Simulation summary

compound; space group; functional; remark; hole effective mass (harmonic mean over directions) [m_0]
Cs2HfSe3; Cmcm, orthorhombic; GGA-PBEsol; doubtful; 0.428